{"compound": "Si(100)-(2×1):OH,H (one OH and one H per dimer, same-side OH ordering along the row)", "system": "recoil ejection of Si from the surface, kick along the outward normal to Si, 4 Si-Si bonds to the surface, 3.26 Å below the highest atom, 1.18 nm² cell at 0 K, one trajectory at 14.11 eV recoil", "method": "r2SCAN molecular dynamics", "m(Si) within the atomic spheres at t = 53.76 fs [Bohr magnetons]": 0.36, "m(Si) within the atomic spheres at t = 65.36 fs [Bohr magnetons]": 0.43, "m(Si) within the atomic spheres at t = 77.36 fs [Bohr magnetons]": 0.48, "m(Si) within the atomic spheres at t = 90.86 fs [Bohr magnetons]": 0.52, "m(Si) within the atomic spheres at t = 105.86 fs [Bohr magnetons]": 0.56, "m(Si) within the atomic spheres at t = 120.86 fs [Bohr magnetons]": 0.57}